{"compound": "clean NiSi(010) (Pnma setting, b the shortest axis)", "system": "reacted EtCOOH (split into C3H5O (on Ni and Si) and OH (on Si)), θ = 0.89 nm⁻²", "method": "r2SCAN on r2SCAN+rVV10 geometries", "remark": "the thin slab distorts; the surface is metastable, as it has a lower form; other products may be lower", "work function Φ of the adsorbate/substrate system [eV]": 4.68}
{"compound": "Ru(0001) with 1 ML of H in fcc sites", "system": "intact adsorbed NH2, θ = 0.99 nm⁻²", "method": "r2SCAN on r2SCAN+rVV10 geometries", "remark": "at best metastable, as a reacted form is lower; a bond of the surface opens", "work function Φ of the adsorbate/substrate system [eV]": 4.48}
{"compound": "distorted cubic TaN(100) without adsorbates", "system": "intact adsorbed acetylacetone (enol), θ = 0.65 nm⁻²", "method": "r2SCAN on r2SCAN+rVV10 geometries", "remark": "the thin slab distorts; the surface is metastable, as it has a lower form; at best metastable, as a reacted form is lower", "work function Φ of the adsorbate/substrate system [eV]": 3.20}
{"compound": "clean RuAl(110) surface", "system": "reacted SiMe3(NHSiMe3) (split into C5H16NSi2 (on Ru) and CH3 (on Ru)), θ = 1.00 nm⁻²", "method": "r2SCAN on r2SCAN+rVV10 geometries", "remark": "other products may be lower", "work function Φ of the adsorbate/substrate system [eV]": 3.80}
{"compound": "clean TiN(100) surface", "system": "adsorbed product of the step SiMe2(NMe2)2 → SiMe2(NMe2)* + NMe2*, θ = 0.86 nm⁻²", "method": "r2SCAN on r2SCAN+rVV10 geometries", "remark": "the product may have lower forms", "work function Φ of the adsorbate/substrate system [eV]": 2.93}
{"compound": "bare (111)-oriented iridium surface", "system": "intact adsorbed TaCl5, θ = 0.98 nm⁻²", "method": "r2SCAN on r2SCAN+rVV10 geometries", "work function Φ of the adsorbate/substrate system [eV]": 5.66}
{"compound": "bare (110)-oriented molybdenum surface", "system": "intact adsorbed Mo(C6H6)2, θ = 0.89 nm⁻²", "method": "r2SCAN on r2SCAN+rVV10 geometries", "remark": "partly dissociated, with a bond stretched by over 18%; at best metastable, as a reacted form is lower", "work function Φ of the adsorbate/substrate system [eV]": 3.12}
{"compound": "bare (0001)-oriented cobalt surface", "system": "reacted GaEt3 (split into C4H10Ga (on Co) and C2H5 (on Co)), θ = 1.19 nm⁻²", "method": "r2SCAN on r2SCAN+rVV10 geometries", "remark": "other products may be lower", "work function Φ of the adsorbate/substrate system [eV]": 4.13}
{"compound": "bare (111)-oriented copper surface", "system": "intact adsorbed ZrI4, θ = 1.14 nm⁻²", "method": "r2SCAN on r2SCAN+rVV10 geometries", "work function Φ of the adsorbate/substrate system [eV]": 4.36}
{"compound": "clean NiAl(110) surface", "system": "intact adsorbed PCl3, θ = 1.08 nm⁻²", "method": "r2SCAN on r2SCAN+rVV10 geometries", "remark": "at best metastable, as a reacted form is lower", "work function Φ of the adsorbate/substrate system [eV]": 4.77}
{"compound": "pristine C54 TiSi2(001)", "system": "intact adsorbed GaEt3, θ = 0.64 nm⁻²", "method": "r2SCAN on r2SCAN+rVV10 geometries", "remark": "the thin slab distorts; the surface is metastable, as it has a lower form; at best metastable, as a reacted form is lower", "work function Φ of the adsorbate/substrate system [eV]": 3.59}
{"compound": "bare Rh(111)", "system": "intact adsorbed COS, coverage 1.01 per nm²", "method": "r2SCAN on r2SCAN+rVV10 geometries", "remark": "at best metastable, as a reacted form is lower", "work function Φ of the adsorbate/substrate system [eV]": 4.80}